First-principles data

Task: estimate the HSE06 with independent particles, at long wavelengths result for β-tellurium(VI) oxide (wavelength: 193).
Answer: static refractive index (HSE06, independent-particle approximation) 1.98 and long-wavelength birefringence in the independent-particle approximation with HSE06 bands 0.012

Q: What does HSE06 with independent particles, at long wavelengths give for cubic zinc monosulfide (wavelength: 193)?
A: The static refractive index (HSE06, independent-particle approximation) is 2.22 and the long-wavelength birefringence in the independent-particle approximation with HSE06 bands is 0.000.
Experimentally, it has a refractive index of 2.37 (sphalerite, at 589 nm). Experimentally, ZnS (wurtzite, P63mc) has a size of the birefringence of 0.02.

Task: estimate the HSE06 with independent particles, at long wavelengths result for pyrochlore Lu2Ti2O7 [Fd-3m] (wavelength: 193).
Answer: static refractive index (HSE06, independent-particle approximation) 2.14 and long-wavelength birefringence in the independent-particle approximation with HSE06 bands 0.000

Q: What does HSE06 with independent particles, at long wavelengths give for Rh$_{3}$GaS$_{6}$ [#4] (wavelength: 248)?
A: The static refractive index (HSE06, independent-particle approximation) is 3.63 and the long-wavelength birefringence in the independent-particle approximation with HSE06 bands is 0.071.

Q: What does HSE06 with independent particles, at long wavelengths give for BeZnSiTe$_{4}$ [#82] (wavelength: 193)?
A: The static refractive index (HSE06, independent-particle approximation) is 2.76 and the long-wavelength birefringence in the independent-particle approximation with HSE06 bands is 0.021.

Q: What does HSE06 with independent particles, at long wavelengths give for Li3LuAt6 [C2/m] (wavelength: 193)?
A: The static refractive index (HSE06, independent-particle approximation) is 2.19 and the long-wavelength birefringence in the independent-particle approximation with HSE06 bands is 0.018.

Task: estimate the HSE06 with independent particles, at long wavelengths result for MoTl$_{3}$F$_{6}$ [#87] (wavelength: 193).
Answer: static refractive index (HSE06, independent-particle approximation) 1.80 and long-wavelength birefringence in the independent-particle approximation with HSE06 bands 0.010

Task: estimate the HSE06 with independent particles, at long wavelengths result for ZrBaTe$_{3}$ [#62] (wavelength: 248).
Answer: static refractive index (HSE06, independent-particle approximation) 3.49 and long-wavelength birefringence in the independent-particle approximation with HSE06 bands 0.843

Q: What does HSE06 with independent particles, at long wavelengths give for Ti$_{2}$FeMnO$_{6}$ [#146] (wavelength: 193)?
A: The static refractive index (HSE06, independent-particle approximation) is 2.23 and the long-wavelength birefringence in the independent-particle approximation with HSE06 bands is 0.112.

Q: What does HSE06 with independent particles, at long wavelengths give for silver tantalate (AgTaO$_{3}$) [#167] (wavelength: 193)?
A: The static refractive index (HSE06, independent-particle approximation) is 2.22 and the long-wavelength birefringence in the independent-particle approximation with HSE06 bands is 0.002.

Task: estimate the HSE06 with independent particles, at long wavelengths result for KPdF5 [P212121] (wavelength: 193).
Answer: static refractive index (HSE06, independent-particle approximation) 1.69 and long-wavelength birefringence in the independent-particle approximation with HSE06 bands 0.024

Task: estimate the HSE06 with independent particles, at long wavelengths result for NbTiCrO$_{6}$ [#113] (wavelength: 193).
Answer: static refractive index (HSE06, independent-particle approximation) 2.29 and long-wavelength birefringence in the independent-particle approximation with HSE06 bands 0.139